Calculated properties

monoclinic CuAuTe in C2/m by r²SCAN+rVV10 -> real part of the dielectric function at 633 nm 9.3, imaginary part of the dielectric function at 633 nm 15
HfTiNi4Al2 in P4/mmm by DFT-r2SCAN -> real part of the dielectric function at 633 nm 9.7, imaginary part of the dielectric function at 633 nm 11
NaPtIn5 in P4/mmm by DFT-r2SCAN -> real part of the dielectric function at 633 nm -23, imaginary part of the dielectric function at 633 nm 26
tetragonal Y2ZrZn in P4/mmm by DFT-r2SCAN -> real part of the dielectric function at 633 nm -1.5, imaginary part of the dielectric function at 633 nm 15
tetragonal CaAu2ZnAl in I-4m2 by DFT-r2SCAN -> real part of the dielectric function at 633 nm -19, imaginary part of the dielectric function at 633 nm 13
tetragonal Sc2CoCu in P4/mmm by DFT-r2SCAN -> real part of the dielectric function at 633 nm 2.2, imaginary part of the dielectric function at 633 nm 12
tetragonal ScPt7P2 in I4/mmm by DFT-r2SCAN -> real part of the dielectric function at 633 nm 6.5, imaginary part of the dielectric function at 633 nm 27
orthorhombic Hf3Ge2P in Immm by DFT-r2SCAN -> real part of the dielectric function at 633 nm 9.8, imaginary part of the dielectric function at 633 nm 17
cubic TaMnCoRu in F-43m by DFT-r2SCAN -> real part of the dielectric function at 633 nm 20, imaginary part of the dielectric function at 633 nm 27
tetragonal ScTiRh2 in P4/mmm by DFT-r2SCAN -> real part of the dielectric function at 633 nm 0.85, imaginary part of the dielectric function at 633 nm 15
tetragonal MgZr3Tc2 in P4/mmm by DFT-r2SCAN -> real part of the dielectric function at 633 nm 9.1, imaginary part of the dielectric function at 633 nm 26
monoclinic Ti2Rh2Zn3 in C2/m by DFT-r2SCAN -> real part of the dielectric function at 633 nm 6.0, imaginary part of the dielectric function at 633 nm 23
tetragonal Sr2Au4ZnAl3 in P-4m2 by DFT-r2SCAN -> real part of the dielectric function at 633 nm -12, imaginary part of the dielectric function at 633 nm 15
tetragonal Ce2MgNi2 in P4/mbm by DFT-r2SCAN -> real part of the dielectric function at 633 nm -0.55, imaginary part of the dielectric function at 633 nm 21
orthorhombic SrPt2Zn5 in Immm by DFT-r2SCAN -> real part of the dielectric function at 633 nm -13, imaginary part of the dielectric function at 633 nm 16
orthorhombic Sr2PdAs3 in Fmmm by r²SCAN+rVV10 -> real part of the dielectric function at 633 nm 9.6, imaginary part of the dielectric function at 633 nm 11
Mg3Ni2In4 in C2/m by DFT-r2SCAN -> real part of the dielectric function at 633 nm -13, imaginary part of the dielectric function at 633 nm 24
rhombohedral LaY3Ni8 in R3m by DFT-r2SCAN -> real part of the dielectric function at 633 nm -0.90, imaginary part of the dielectric function at 633 nm 26
Fe2RuSi in Pmmm by DFT-r2SCAN -> real part of the dielectric function at 633 nm 2.8, imaginary part of the dielectric function at 633 nm 31
tetragonal Y3RhIr2 in P4/mmm by DFT-r2SCAN -> real part of the dielectric function at 633 nm -8.4, imaginary part of the dielectric function at 633 nm 10
tetragonal DyNi4As2 in P42/mnm by DFT-r2SCAN -> real part of the dielectric function at 633 nm -2.3, imaginary part of the dielectric function at 633 nm 15
monoclinic CsPdTe in C2/m by r²SCAN+rVV10 -> real part of the dielectric function at 633 nm 3.5, imaginary part of the dielectric function at 633 nm 2.1
orthorhombic BaSn4 in Cmcm by DFT-r2SCAN -> real part of the dielectric function at 633 nm -18, imaginary part of the dielectric function at 633 nm 19
CuSnAs2 in Pmn21 by DFT-r2SCAN -> real part of the dielectric function at 633 nm 2.9, imaginary part of the dielectric function at 633 nm 11